a Si dangling bond (backed by two Si and one Ge) near the interface of HfO2/SiO2 on Si0.5Ge0.5(001) strained to Si, 0.6 Å into the Si0.5Ge0.5 from interface 4, the lower (001) face of Si0.5Ge0.5 against SiO2, total charge 0, reaction: Si• + H2 → Si-H + H by r2SCAN+rVV10 (remark: one path at one site in one model; the same calculation in HSE06 missed its lab check) → reaction energy from isolated reactants to isolated products 1.31 eV